Simulation summary

| formula | theory | remark | formation energy (reference species: CH₄(g), H₂(g)) [eV] |
|---|---|---|---|
| CH₃CHCH on Mo(110) | rev-vdW-DF2 | this method missed its lab check; some starts fell apart, so it may be short-lived | 1.29 |
| c-C(CH₃)CH₂CH₂CH₂CH₂/Ru(0001) | optB88-vdW//rev-vdW-DF2 | the same calculation in rev-vdW-DF2 missed its lab check | 3.89 |